FeCo3 [Pm-3m] | r²SCAN | density: 8.73 g/cm³ | energy above competing phases: 97 meV/atom | cohesive energy: 4.72 eV/atom | states at Fermi level: 0.54 per eV per atom
ordered Cs<sub>0.25</sub>Rb<sub>0.5</sub>K<sub>0.25</sub>S [No. 25] | r²SCAN+rVV10 | density: 2.66 g/cm³ | energy above competing phases: 29 meV/atom | cohesive energy: 3.05 eV/atom
Co<sub>3</sub>O<sub>5</sub>B [No. 10] | r²SCAN+U | density: 5.37 g/cm³ | energy above competing phases: 28 meV/atom
AgLiCl<sub>4</sub> [No. 12] | r²SCAN | density: 3.09 g/cm³ | energy above competing phases: 56 meV/atom | cohesive energy: 2.52 eV/atom
Hg<sub>6</sub>Bi<sub>2</sub>Te<sub>9</sub> [No. 8] | r²SCAN+D4 | density: 7.71 g/cm³
Fe<sub>2</sub>Mn<sub>4</sub>Cs<sub>3</sub>Sb<sub>6</sub> [No. 12] | r²SCAN | density: 5.22 g/cm³ | energy above competing phases: 26 meV/atom | cohesive energy: 2.98 eV/atom | states at Fermi level: 0.60 per eV per atom
FeLiCs<sub>2</sub>F<sub>6</sub> [No. 225] | r²SCAN+U | density: 4.68 g/cm³ | energy above competing phases: 40 meV/atom
Ni<sub>4</sub>ZrB [No. 160] | r²SCAN | density: 8.18 g/cm³ | energy above competing phases: 37 meV/atom | cohesive energy: 5.52 eV/atom | states at Fermi level: 0.57 per eV per atom
ScNbIn2 [P4/mmm] | r²SCAN | density: 7.40 g/cm³ | cohesive energy: 4.11 eV/atom | states at Fermi level: 0.349 per eV per atom
Lu<sub>2</sub>YbF<sub>8</sub> [No. 8] | r²SCAN | density: 8.20 g/cm³ | energy above competing phases: 27 meV/atom | cohesive energy: 5.88 eV/atom
MgSiF<sub>6</sub> [No. 14] | r²SCAN | density: 3.03 g/cm³ | energy above competing phases: -59 meV/atom | cohesive energy: 5.07 eV/atom
AlBaSi [No. 187] | PBE | density: 3.83 g/cm³ | energy above competing phases: -29 meV/atom | cohesive energy: 3.69 eV/atom | states at Fermi level: 0.53 per eV per atom
SiH<sub>2</sub>F<sub>2</sub> [No. 14] | r²SCAN+D3 | density: 1.72 g/cm³
ThNiI [No. 164] | r²SCAN+rVV10 | density: 8.17 g/cm³ | energy above competing phases: 11 meV/atom | cohesive energy: 5.13 eV/atom | states at Fermi level: 0.69 per eV per atom
ramsdellite MnO<sub>2</sub> | r²SCAN+U | density: 4.83 g/cm³ | energy above competing phases: -67 meV/atom [expt.: density = 4.87 g/cm³ (ramsdellite, X-ray density)]
HfPb<sub>2</sub>O<sub>4</sub> [No. 41] | r²SCAN+rVV10 | density: 9.99 g/cm³ | energy above competing phases: 94 meV/atom | cohesive energy: 5.76 eV/atom
LaOS [Cmce] | vdW-DF-cx | density: 5.45 g/cm³ | energy above competing phases: -14 meV/atom
L21 AlNbRu<sub>2</sub> | r²SCAN | density: 9.18 g/cm³ | cohesive energy: 6.40 eV/atom | states at Fermi level: 0.04 per eV per atom
Rb3Bi [P63/m] | r²SCAN | density: 3.13 g/cm³ | energy above competing phases: 38 meV/atom | states at Fermi level: 0.11 per eV per atom [expt.: Rb3Bi (cubic, Fm-3m): density = 4.27 g/cm³ (X-ray density)]
Pb<sub>4</sub>Cd<sub>3</sub>Mg<sub>2</sub> [No. 139] | r²SCAN | density: 8.69 g/cm³ | energy above competing phases: 42 meV/atom | cohesive energy: 2.01 eV/atom | states at Fermi level: 0.44 per eV per atom
ScLuCaO<sub>4</sub> [No. 36] | PBEsol | density: 6.21 g/cm³
Tl<sub>2</sub>TeBr<sub>6</sub> [No. 128] | r²SCAN+rVV10 | density: 5.79 g/cm³ | energy above competing phases: -37 meV/atom | cohesive energy: 2.47 eV/atom
RuC<sub>3</sub>O<sub>4</sub>Br<sub>2</sub> [No. 8] | r²SCAN+rVV10 | density: 3.18 g/cm³ | cohesive energy: 5.27 eV/atom
PdCaPo [No. 216] | r²SCAN | density: 7.55 g/cm³ | cohesive energy: 3.83 eV/atom | states at Fermi level: 0.01 per eV per atom